* orthorhombic Hf<sub>0.5</sub>Zr<sub>0.5</sub>O<sub>2</sub>(100)/amorphous SiO<sub>2</sub> stack, Hf atom (bonded to 6 O at 1.97 to 2.30 Å; 2.1 Å from the defect's centre; 4.0 Å into the orthorhombic Hf0.5Zr0.5O2 from the interface) at an O vacancy (charge 0; 5.7 Å into the orthorhombic Hf0.5Zr0.5O2 from the interface) in a stack: HSE06 ΔSCF (remark: atoms' shifts narrowly missed their lab check; one small model of the interface; the alloy is an ordered stand-in; the frozen core made Hf's shifts 21% too large in test molecules) core-level Hf 4f binding-energy shift (relative to the mean line inside the orthorhombic Hf0.5Zr0.5O2 without the defect) -0.79 eV
* m-HfO<sub>2</sub>, Mg<sub>Hf</sub> defect, charge -2, atom: Hf with 7 O at 2.00 to 2.30 Å, 3.2 Å from the defect: PBEsol ΔSCF on r²SCAN geometries (remark: such values missed their lab check, which had only other elements; the frozen core may make Hf's shifts 10 to 20% too large) Hf 4f binding energy shift with respect to the pristine bulk -0.56 eV
* all-amorphous HfO<sub>2</sub>-on-InGaZnO<sub>4</sub> stack, Hf atom (bonded to 6 O at 1.98 to 2.43 Å and 1 F at 2.29 Å; bonded to the added F; 2.2 Å into the amorphous HfO2 from the interface) at an O vacancy with added 2 F (charge 0; 0.8 Å into the amorphous HfO2 from the interface) in a stack: PBEsol ΔSCF on HSE06 geometries (remark: atoms' shifts narrowly missed their lab check; one small model of the interface; includes a wider rearrangement of the stack; atoms move off their sites; the frozen core made Hf's shifts 21% too large in test molecules) Hf 4f core-level shift with respect to the mean binding energy in the interior of a-HfO<sub>2</sub> without the defect -0.16 eV, initial-state component of the Hf 4f binding-energy shift, referenced to the average peak position inside the pristine a-HfO<sub>2</sub> -0.23 eV, screening contribution to the Hf 4f binding-energy shift with respect to the average inside the a-HfO<sub>2</sub> without the defect 0.07 eV
* all-amorphous HfO<sub>2</sub>-on-Al<sub>2</sub>O<sub>3</sub> stack, Hf atom (bonded to 6 O at 1.93 to 2.23 Å; 5.9 Å into the amorphous HfO2 from the interface) in a stack: PBEsol ΔSCF on HSE06 geometries (remark: atoms' shifts narrowly missed their lab check; one small model of the interface; the frozen core made Hf's shifts 21% too large in test molecules) Hf 4f CLS vs. mean BE inside a-HfO<sub>2</sub> -0.29 eV, Hf 4f binding-energy shift in the initial-state approximation, referenced to the mean line inside the amorphous HfO<sub>2</sub> layer -0.36 eV, final-state screening component of the Hf 4f XPS shift from the mean line in the bulk-like region of the amorphous HfO<sub>2</sub> 0.07 eV
* HfZrO<sub>4</sub> (space group Pc, No. 7), N<sub>i</sub> defect, polar orthorhombic phase, Hf and Zr in alternate (001) planes, charge -3, on the O site with 2 Zr at 2.04 to 2.16 Å and 1 Hf at 2.13 Å, atom: Hf with 6 O at 2.04 to 2.37 Å and 1 N at 2.07 Å, 2.1 Å from the defect: HSE06 ΔSCF on r²SCAN geometries (remark: such values missed their lab check, which had only other elements; metastable, as the same atoms form a lower defect; the frozen core may make Hf's shifts 10 to 20% too large) Hf 4f binding energy shift with respect to the pristine bulk -0.70 eV
* all-amorphous HfO<sub>2</sub>-on-In<sub>2</sub>O<sub>3</sub> stack, Hf atom (bonded to 6 O at 2.02 to 2.25 Å; 0.6 Å into the amorphous HfO2 from the interface) in a stack: r²SCAN ΔSCF on HSE06 geometries (remark: atoms' shifts narrowly missed their lab check; one small model of the interface; the frozen core made Hf's shifts 21% too large in test molecules) Hf 4f CLS vs. mean BE inside a-HfO<sub>2</sub> -0.10 eV
* sandwich of non-crystalline HfO<sub>2</sub> between TiN(001) slabs (oxygen content raised by 5.2 atoms per nm²), Hf atom (bonded to 6 O at 1.96 to 2.54 Å; 2.6 Å from the defect's centre; 5.5 Å into the amorphous HfO2 from the electrode's outer plane) at an O vacancy (4.2 Å into the amorphous HfO2 from the electrode's outer plane) in a stack: PBEsol ΔSCF on r²SCAN geometries (remark: atoms' shifts narrowly missed their lab check; one small model of the interface; the stack has a lower, rebuilt form; includes a wider rearrangement of the stack; atoms move off their sites; the defect has rebonded away from its first site; the frozen core made Hf's shifts 21% too large in test molecules) Hf 4f binding energy shift with respect to the same atom without the defect 0.29 eV, Hf 4f chemical shift due to initial-state effects, relative to the same atom in the defect-free system 0.44 eV, screening part of the defect-induced Hf 4f core-level shift (same atom, with vs. without the defect) -0.15 eV
* monolayer MoS<sub>2</sub> capped with amorphous HfO<sub>2</sub>, Hf atom (bonded to 6 O at 1.92 to 2.42 Å; 5.7 Å into the amorphous HfO2 from the interface) in a stack: PBEsol ΔSCF on HSE06+D3(BJ) geometries (remark: atoms' shifts narrowly missed their lab check; one small model of the interface; the frozen core made Hf's shifts 21% too large in test molecules) Hf 4f CLS vs. mean BE inside a-HfO<sub>2</sub> -0.27 eV, Hf 4f binding-energy shift in the initial-state approximation, referenced to the mean line inside the amorphous HfO<sub>2</sub> layer -0.33 eV, final-state screening component of the Hf 4f XPS shift from the mean line in the bulk-like region of the amorphous HfO<sub>2</sub> 0.06 eV
* monoclinic HfO<sub>2</sub>(001) film on an amorphous SiO<sub>2</sub> substrate, Hf atom (bonded to 6 O at 2.04 to 2.29 Å; 2.2 Å from the defect's centre; 1.4 Å into the monoclinic HfO2 from the interface) at an O vacancy (charge +1; spin moment 1 μB; 1.5 Å into the monoclinic HfO2 from the interface) in a stack: PBEsol ΔSCF on HSE06 geometries (remark: atoms' shifts narrowly missed their lab check; one small model of the interface; the mean of any spin-split line; the frozen core made Hf's shifts 21% too large in test molecules) Hf 4f core-level shift (CLS) referenced to the mean binding energy within the m-HfO<sub>2</sub> in the absence of the defect 0.83 eV
* amorphous HfO2 on monolayer WS2, Hf atom (bonded to 5 O at 1.93 to 2.43 Å and 1 S at 2.94 Å; 1.4 Å into the amorphous HfO2 from the interface) in a stack: PBEsol ΔSCF on HSE06+D3(BJ) geometries (remark: atoms' shifts narrowly missed their lab check; one small model of the interface; the frozen core made Hf's shifts 21% too large in test molecules) Hf 4f CLS vs. mean BE inside a-HfO<sub>2</sub> -0.15 eV, Hf 4f binding-energy shift in the initial-state approximation, referenced to the mean line inside the amorphous HfO<sub>2</sub> layer -0.13 eV, final-state screening component of the Hf 4f XPS shift from the mean line in the bulk-like region of the amorphous HfO<sub>2</sub> -0.02 eV
* α-quartz SiO<sub>2</sub>, (H<sub>i</sub> + Hf<sub>Si</sub>) complex, charge -1, atom: Hf with 1 H at 1.90 Å and 4 O at 1.95 to 1.99 Å, part of the defect: PBEsol ΔSCF on r²SCAN geometries (remark: such values missed their lab check, which had only other elements; the frozen core may make Hf's shifts 10 to 20% too large) ΔE<sub>B</sub>(Hf 4f) relative to Hf_Si (q = 0) -1.66 eV
* HfO<sub>2</sub>-covered GaAs(110), Hf atom (bonded to 6 O at 1.99 to 2.36 Å; 2.2 Å into the amorphous HfO2 from the interface) in a stack: PBEsol ΔSCF on HSE06 geometries (remark: atoms' shifts narrowly missed their lab check; one small model of the interface; the frozen core made Hf's shifts 21% too large in test molecules) Hf 4f CLS vs. mean BE inside a-HfO<sub>2</sub> 0.00 eV, Hf 4f binding-energy shift in the initial-state approximation, referenced to the mean line inside the amorphous HfO<sub>2</sub> layer 0.20 eV, final-state screening component of the Hf 4f XPS shift from the mean line in the bulk-like region of the amorphous HfO<sub>2</sub> -0.20 eV
* Al-doped HfO2/SiO2 on Si(001), Hf atom (bonded to 6 O at 1.99 to 2.23 Å; 0.4 Å into the amorphous SiO2 from the SiO2/HfO2 interface nearest the channel's lower face) in a stack: HSE06 ΔSCF (remark: atoms' shifts narrowly missed their lab check; one small model of the interface; a final state kept from drawing electrons into an empty level; the frozen core made Hf's shifts 21% too large in test molecules; includes this model's interface dipole) Hf 4f CLS vs. mean BE inside a-HfO<sub>2</sub> 0.14 eV
* HfO<sub>2</sub>-covered GaN(0001), Hf atom (bonded to 7 O at 2.04 to 2.23 Å; 3.4 Å into the amorphous HfO2 from the interface at the N face (000-1) of GaN) in a stack: HSE06 ΔSCF (remark: atoms' shifts narrowly missed their lab check; one small model of the interface; the frozen core made Hf's shifts 21% too large in test molecules) Hf 4f CLS vs. mean BE inside a-HfO<sub>2</sub> -0.42 eV
* amorphous HfO2 between Ru(0001) electrodes, Hf atom (bonded to 5 O at 2.09 to 2.21 Å and 1 Ru at 2.69 Å; 2.5 Å into the amorphous HfO2 from the electrode's outer plane) in a stack: r²SCAN ΔSCF (remark: atoms' shifts narrowly missed their lab check; one small model of the interface; the stack has a lower, rebuilt form; the shift's zero is unsure by a few tenths of an eV; the frozen core made Hf's shifts 21% too large in test molecules) ΔE<sub>B</sub>(Hf 4f) relative to the a-HfO<sub>2</sub> average taken 3–5.5 Å from the metal electrode -0.38 eV
* monolayer WSe<sub>2</sub> capped with amorphous HfO<sub>2</sub>, Hf atom (bonded to 6 O at 2.03 to 2.15 Å; 6.0 Å into the amorphous HfO2 from the interface) in a stack: PBEsol ΔSCF on HSE06+D3(BJ) geometries (remark: atoms' shifts narrowly missed their lab check; one small model of the interface; the frozen core made Hf's shifts 21% too large in test molecules) Hf 4f CLS vs. mean BE inside a-HfO<sub>2</sub> 0.01 eV, Hf 4f binding-energy shift in the initial-state approximation, referenced to the mean line inside the amorphous HfO<sub>2</sub> layer 0.00 eV, final-state screening component of the Hf 4f XPS shift from the mean line in the bulk-like region of the amorphous HfO<sub>2</sub> 0.01 eV